First-principles data

polar orthorhombic (Pca21) HfO2 with Ce on 6.25% of the cation sites, (001) film, -3% biaxial strain, one Hf30Ce2O64 SQS; r2SCAN+rVV10; CN_eff(Ce) 6.6; average length of bonds to Ce 2.234 angstrom; CN_eff(Hf) 6.8; average length of bonds to Hf 2.110 angstrom; CN_eff(O) 3.4; average length of bonds to O 2.113 angstrom
non-polar orthorhombic (Pbcn) HfO2 with Ce on 12.5% of the cation sites, with the dopants filling adjacent cation planes in turn, normal to the polar phase's a axis, supercell of Hf28Ce4O64, σ_ij = 0 for all components; r2SCAN+rVV10; CN_eff(Ce) 5.7; average length of bonds to Ce 2.219 angstrom; CN_eff(Hf) 5.8; average length of bonds to Hf 2.086 angstrom; CN_eff(O) 2.9; average length of bonds to O 2.098 angstrom
polar orthorhombic (Pca21) ZrO2 with Ce on 6.25% of the cation sites, (001) film at 0% biaxial strain, one quasi-random Zr30Ce2O64 cell; r2SCAN+rVV10; CN_eff(Ce) 6.7; average length of bonds to Ce 2.266 angstrom; CN_eff(Zr) 6.7; average length of bonds to Zr 2.149 angstrom; CN_eff(O) 3.4; average length of bonds to O 2.153 angstrom